First-principles data

[PBEsol+SOC] orthorhombic Cl1 O4 P1 U1 [Cmcm], (001) surface plane, slab thickness = 3.5 Å (remark: doubtful: differences from other cells or methods may come from unequal k-meshes, smearings or other settings): specific surface energy = 0.67 J m-2
[PBEsol] Hf3Ir2RhAl3 [P-62m], (10-10) surface, 12.4 Å film: specific surface energy = 2.41 J m-2
[PET-OMat-S (machine-learned potential)] orthorhombic Mo1 Pt2 [Immm], (001) surface plane, slab thickness = 12.4 Å: specific surface energy = 2.11 J m-2
[HSE06] tetragonal Al1 Ca1 Ga1 Zn2 [I-4m2], (100) surface plane, slab thickness = 8.1 Å (remark: doubtful: it includes the strain energy of another functional's geometry): specific surface energy = 0.99 J m-2
[r2SCAN+SOC] tetragonal Na1 Po1 Se2 [I41/amd], (110) surface plane, slab thickness = 8.4 Å (remark: doubtful: it includes the strain energy of another functional's geometry): specific surface energy = 0.35 J m-2
[HISS] orthorhombic Au1 Ca2 Ga1 [Amm2], (010) surface plane, slab thickness = 4.1 Å (remark: doubtful: it includes the strain energy of another functional's geometry): specific surface energy = 0.65 J m-2
[r2SCAN] rhombohedral Al2 Nb2 Ti3 [R-3m], (10-11) surface plane, slab thickness = 7.6 Å: specific surface energy = 2.34 J m-2
[r2SCAN] monoclinic Co1 Cu3 [C2/m], (010) surface plane, slab thickness = 6.1 Å: specific surface energy = 1.92 J m-2
[SevenNet-0 (machine-learned potential)] trigonal Pt3 Si3 Ti2 Zr1 [P3m1], (11-20) surface plane, slab thickness = 4.2 Å: specific surface energy = 1.46 J m-2
[PBEsol] orthorhombic Cd3 Se2 Te3 Zn2 [Imm2], (100) surface plane, slab thickness = 8.7 Å: specific surface energy = 0.26 J m-2
[HSE06] FeB-type TiSi [Pnma], (110) surface, 6.3 Å film (remark: doubtful: it includes the strain energy of another functional's geometry): specific surface energy = 2.01 J m-2
[HSE06] TiNb2Ga2 [P4/mbm], (100) surface, 13.6 Å film (remark: doubtful: it includes the strain energy of another functional's geometry): specific surface energy = 2.70 J m-2